Simulation summary

We ran r2SCAN+rVV10 on CdGa2SiAs4(102) [I-42m, #121] and found that its IP is 5.2 eV.

We ran Boltzmann equation in r2SCAN+rVV10 on CuCdGe3As5 [P1] (temperature: 300) (remark: without scattering by electrons) and found that its mean phonon thermal conductivity κph at room temperature calculated using r2SCAN with van der Waals corrections is 7.9 W m⁻¹ K⁻¹, its lattice thermal conductivity along the least conductive direction at room temperature (BTE, r2SCAN) is 7.64 W m⁻¹ K⁻¹ and its κL anisotropy (max/min) at room temperature from the r²SCAN phonon BTE is 1.08.

When PbLuMn2Te8 [Amm2, #38] is calculated with r2SCAN+rVV10, the modulus of elasticity in shear is 11 GPa and the elastic modulus is 30 GPa.

When KWO3 [Pm-3m, #221] is calculated with r2SCAN+rVV10, the E_f is -2.4 eV/atom.

We ran r2SCANh on rock-salt calcium telluride (remark: without LO-TO splitting) and found that its highest-frequency Γ mode without LO–TO splitting is 157 cm-1.

When ScGaNb2O8 [P2] is calculated with DFT (r2SCAN), the modulus of elasticity in shear is 72 GPa and the elastic modulus is 192 GPa.

We ran DFT (PBEsol) on Ac2MgCd3Al4 [P-4m2, #115] and found that its E_f is -0.3 eV/atom.

When ordered InSe0.25S0.75 [R3m, #160] is calculated with r2SCAN+rVV10, the ρ is 4.85 g/cm3, the energy above the convex hull of competing phases is 12 meV atom⁻¹ and the E_coh is 3.48 eV/atom.